ScHfAu2Ga2 (space group P-6m2), 197Au Mössbauer spectrum | DFT-r2SCAN | quadrupole splitting ΔEQ of Au: 2.42 mm/s | zz component of the Au electric-field-gradient tensor in its principal axis system: 22.8 ×10²¹ V/m² | η of the EFG at Au: 0.00
NiFe2B (space group I-4) | r²SCAN+SOC | magnetocrystalline anisotropy coefficient: -0.16 MJ/m³ | magnetic anisotropy energy (MAE): -0.013 meV per magnetic atom
monoclinic zirconia (space group P21/c), Zr-site C (C_Zr), at the chemical potential limit most favorable to the defect | r²SCAN with HSE06 band edges (remark: further charges may be stable) | formation energy with the Fermi level at midgap: 1.92 eV
SrMg2Sb2 (space group P-3m1), interstitial H | DD-RSH-CAM | (+/-) defect level above the top of the valence band: 0.61 eV | (+/-) defect level below the bottom of the conduction band: 1.00 eV
Ti3Ru2Au (space group P4/mmm) | DFT-r2SCAN | magnitude of the Au quadrupole coupling constant: 33.9 MHz | highest Au NQR frequency: 16.9 MHz
KPbFeOF6 (space group P21/m) | r²SCAN+U | mean K Bader volume: 17.8 Å^3 | mean Pb Bader volume: 22.5 Å^3 | mean Fe Bader volume: 7.3 Å^3 | mean O Bader volume: 14.2 Å^3 | mean F Bader volume: 15.0 Å^3
Ti4AmSr2NaO12 (space group P-42m) | DFT-r2SCAN | net magnetic moment μ: 0.30 Bohr magnetons per atom
SnFe2Sb2 (space group C2/c) | r²SCAN+SOC | magnetocrystalline anisotropy coefficient: 0.098 MJ/m³ | magnetic anisotropy energy (MAE): 0.032 meV per magnetic atom